Calculated properties

According to HSE, Ba2SnPbO6 (space group C2/m) (-2% uniaxial strain along [100]) has a V/N of 15 Å^3/atom.
According to rVV10, SnHfV2S8 (space group P2/m) (on the lattice of SnHfNb2S8) has a magnetization M of 0.1 μB per atom.
According to r2SCAN+D3(BJ), Ga4SSe3Te2 (space group R3m) has a formation energy from the elements of -0.4 eV atom⁻¹.
According to LDA, paraguanajuatite (Bi₂Se₃) (-1.5% [0001] uniaxial strain) has a calculated bandgap of 0.0 eV. Measurements on unstrained Bi2Se3 (tetradymite type, R-3m) find a band gap of 0.28 eV.
According to r²SCAN, Zn₂Hg₂SSeTe₂ (space group Cmm2, orthorhombic) has a formation energy from the elements of -0.4 eV atom⁻¹.
According to MS1, Sn3Pb3Si2 (space group P3m1) (+0.5% biaxial strain in the (0001) plane) has a V/N of 33 Å^3/atom.
According to GGA-PBEsol, FeSbAs (space group Pmn2₁, orthorhombic) (remark: without LO-TO splitting) has a top zone-centre optical mode of 313 cm⁻¹.
According to TM, Al3InSe4 (space group Pm-3m) (-0.8% uniaxial strain along [110]) has a V/N of 21 Å^3/atom.